r2SCAN+rVV10 run on Cd2ZnCl6 [C2/c] finished: average Cd Bader charge = 1.21 e, average Zn Bader charge = 1.20 e, average Cl Bader charge = -0.60 e
DFT-HSE06 run on YCrOSe2 [C2/m] finished: theoretical min. direct gap = 1.16 eV
DFT-r2SCAN run on CuMnPtO6 [P-31c] finished: absolute value of the spin moment μS at the Cu site (SOC included) = 0.91 μ_B, absolute value of the spin moment μS at the Mn site (SOC included) = 2.40 μ_B, absolute value of the spin moment μS at the O site (SOC included) = 0.26 μ_B, total spin mag. moment incl. SO coupling = 2.88 μB per formula unit
DFT-r2SCAN run on MoPdPt4 [C2/m] finished: ωp = 4.44 eV, Fermi velocity vF (rms) = 3.30 ×10⁵ m/s, λ × ρ0 = 9.12 ×10⁻¹⁶ Ω m², plasma frequency along the direction where it is lowest = 3.86 eV, largest principal plasma frequency = 5.34 eV, resistivity–mean free path product along the best axis = 6.82 ×10⁻¹⁶ Ω m²